First-principles data

According to DFT-HSE06, the (Si_{N}–Mg_{Si}) defect complex in beta-Si3N4 in #176 (charge -2, spin 1/2, on the N site with 3 Si at a mean 1.74 Å, about Cs symmetry, nucleus: N with 3 Si at 1.69 to 1.78 Å, 2.83 Å from the atom with the most spin, mean of 2 alike) has a p-orbital spin population in the atom's PAW sphere of 0.034 electrons. According to DFT-HSE06, the (Nb_{Zr}–N_{O}) defect complex in monoclinic ZrO2 in #14 (charge +1, spin 1/2, on the O site with 3 Zr at a mean 2.09 Å, about C1 symmetry, nucleus: O with 3 Zr at 2.19 to 2.28 Å and 1 Nb at 2.23 Å, 2.85 Å from the atom with the most spin) (remark: this charge is never the stable one) has a p-orbital spin population in the atom's PAW sphere of 0.018 electrons. At the DFT-HSE06 level, the (H_{i}–Al_{Zr}) defect complex in HfZrO4 in #7 (polar orthorhombic phase, Hf and Zr in alternate (001) planes, charge +1, spin 1/2, about C1 symmetry, nucleus: O with 1 Al at 1.97 Å, 2 Hf at 2.16 to 2.27 Å and 1 Zr at 2.39 Å, 2.53 Å from the atom with the most spin) (remark: a lower, rearranged state exists) shows a p-orbital spin population in the atom's PAW sphere of 0.017 electrons. According to DFT-HSE06, the (N_{B}–N_{B}) defect complex in h-BN (at the measured lattice, charge -1, spin 1/2, about C1 symmetry, nucleus: N with 2 N at 1.42 Å, part of the defect and with the most spin) (remark: a lower, rearranged state exists) has a p-orbital spin population in the atom's PAW sphere of 0.433 electrons. According to DFT-HSE06, Al on Y's site next to a vacancy of O in cubic Y2O3 in Ia-3 (charge -1, spin 1/2, on the Y site with 6 O at a mean 2.28 Å, about C1 symmetry, nucleus: O with 4 Y at 2.25 to 2.34 Å, 4.35 Å from the atom with the most spin) has a p-orbital spin population in the atom's PAW sphere of 0.005 electrons. According to DFT-HSE06, the point defect Pb_{Al} in corundum (Al2O3) (charge 0, spin 1/2, about C3 symmetry, nucleus: O with 3 Al at 1.81 to 1.94 Å and 1 Pb at 2.10 Å, 2.1 Å from the atom with the most spin, mean of 3 alike) has a p-orbital spin population in the atom's PAW sphere of 0.134 electrons. At the DFT-HSE06 level, the (Ga_{Si}–As_{Si}) defect complex in alpha-quartz SiO2 (charge +1, spin 1/2, about C1 symmetry, nucleus: O with 2 Si at 1.59 to 1.64 Å, 2.54 Å from the atom with the most spin) (remark: HSE06, which gave the structure, may spread the hole too far) shows a p-orbital spin population in the atom's PAW sphere of 0.052 electrons. At the DFT-HSE06 level, Sc on Hf's site in monoclinic HfO2 in P21/c (charge +1, spin 1, about C1 symmetry, nucleus: O with 3 Hf at 2.05 to 2.20 Å, 4.03 Å from the atom with the most spin) (remark: a lower, rearranged state exists) shows a p-orbital spin population in the atom's PAW sphere of 0.090 electrons.